Calculated properties

Crystal, Symmetry, Case, Functional, Phonon frequency at 50% of cumulative κ_lat (grain size 100 nm) [cm-1], Phonon frequency at 90% of cumulative κ_lat (grain size 100 nm) [cm-1]
hexagonal CuCaAs, "P6_3/mmc, #194", at 300 K, r²SCAN, 90, 157